Q: What does HSE06 give for Mg_Hf in the TiN(001)/a-HfO₂/TiN(001) stack with 5.2 excess O per nm² (3.1 Å from the electrode's outer plane at interface 1, in the amorphous HfO2, at a site bonded to 1 N + 7 O, 8.6×10¹³ per cm²) (remark: one site in one model; includes a wider rearrangement of the stack; only its sign was checked against measurements)?
A: The shift of the electron barrier (positive if the effective work function rises) is 0.13 eV.